DFT results

Q: What does DFT (PBE) give for Ni4ErP4 in I4/m?
A: The ΔHf is -0.56 eV atom⁻¹.